crystal; space group; theory; calculated minimum vertical band gap in the presence of SOC [eV]
O12 Si4 Tl2 U1; C2/c, no. 15; r2SCAN; 2.35
Bi3W2SbO12; P1; r2SCAN; 2.24